Calculated properties

DFT (r2SCAN) run on monoclinic BiIrP (#14), for T = 300 K finished: frequency below which phonons contribute 50% of κL in 100 nm grains = 74 1/cm, frequency below which phonons contribute 90% of κL in 100 nm grains = 126 1/cm
r²SCAN+rVV10 run on SnTe (Pnma), at 300 K finished: frequency below which phonons contribute 50% of κL in 100 nm grains = 38 1/cm, frequency below which phonons contribute 90% of κL in 100 nm grains = 115 1/cm
r²SCAN+U run on rhombohedral LaMo₃B₄O₁₂ (#155), for T = 600 K finished: frequency below which phonons contribute 50% of κL in 100 nm grains = 89 1/cm, frequency below which phonons contribute 90% of κL in 100 nm grains = 232 1/cm
DFT (r2SCAN) run on monoclinic BaSiO₃ (#15), for T = 300 K finished: frequency below which phonons contribute 50% of κL in 100 nm grains = 52 1/cm, frequency below which phonons contribute 90% of κL in 100 nm grains = 127 1/cm
r²SCAN+rVV10 run on tetragonal ZnLiPSe₄ (#82), for T = 300 K finished: frequency below which phonons contribute 50% of κL in 100 nm grains = 39 1/cm, frequency below which phonons contribute 90% of κL in 100 nm grains = 90 1/cm
DFT (r2SCAN) run on tetragonal ZrF₄, for T = 600 K finished: frequency below which phonons contribute 50% of κL in 100 nm grains = 76 1/cm, frequency below which phonons contribute 90% of κL in 100 nm grains = 180 1/cm
r²SCAN+rVV10 run on monoclinic RhSeF (#12), for T = 600 K finished: frequency below which phonons contribute 50% of κL in 100 nm grains = 81 1/cm, frequency below which phonons contribute 90% of κL in 100 nm grains = 159 1/cm
DFT (r2SCAN) run on monoclinic MoYN₃ (#11), for T = 300 K finished: frequency below which phonons contribute 50% of κL in 100 nm grains = 100 1/cm, frequency below which phonons contribute 90% of κL in 100 nm grains = 207 1/cm
r²SCAN+U run on monoclinic Ni₂Ge₃O₈ (#12), for T = 600 K finished: frequency below which phonons contribute 50% of κL in 100 nm grains = 92 1/cm, frequency below which phonons contribute 90% of κL in 100 nm grains = 273 1/cm
r²SCAN+rVV10 run on orthorhombic BiCa₄NTe (#63), for T = 600 K finished: frequency below which phonons contribute 50% of κL in 100 nm grains = 48 1/cm, frequency below which phonons contribute 90% of κL in 100 nm grains = 285 1/cm
r²SCAN+U run on Mg3ZnV8O16 (C2), at 600 K finished: frequency below which phonons contribute 50% of κL in 100 nm grains = 94 1/cm, frequency below which phonons contribute 90% of κL in 100 nm grains = 211 1/cm
DFT (r2SCAN) run on hexagonal CoSr₃N₃ (#176), for T = 300 K finished: frequency below which phonons contribute 50% of κL in 100 nm grains = 69 1/cm, frequency below which phonons contribute 90% of κL in 100 nm grains = 143 1/cm